| Formula | Symmetry | Functional | Rigidity modulus [GPa] | Young's modulus [GPa] |
|---|---|---|---|---|
| orthorhombic Co2 Ge6 Ni1 | Immm | r²SCAN | 46 | 125 |
| orthorhombic Al1 Ge1 O5 V1 | Pnma | r²SCAN | 55 | 148 |
| orthorhombic As1 K1 Mo2 O12 V2 | P2_12_12_1 | r2SCAN+rVV10 | 31 | 66 |
| CsHf2Ti4GaSi9Te2 | Pmm2 | r2SCAN+rVV10 | 74 | 177 |
| tetragonal Ge2 Ir2 La1 | I4/mmm | r²SCAN | 88 | 218 |
| LaAl3C3 | R3m | r²SCAN | 106 | 256 |
| orthorhombic Be1 Lu2 O4 | Pnma | r²SCAN | 69 | 177 |
| monoclinic Ge4 S6 Si1 | Cc | r2SCAN+rVV10 | 8 | 20 |
| triclinic Co3 Ge6 Ir1 Te2 | P1 | r²SCAN | 69 | 171 |
| tetragonal Ni1 Pt2 Sn6 | P4bm | r²SCAN | 34 | 92 |
| trigonal B1 Bi1 Ge1 O5 | P3_1 | r²SCAN | 58 | 152 |
| tetragonal Co2 Si2 Tm1 | I4/mmm | r²SCAN | 111 | 272 |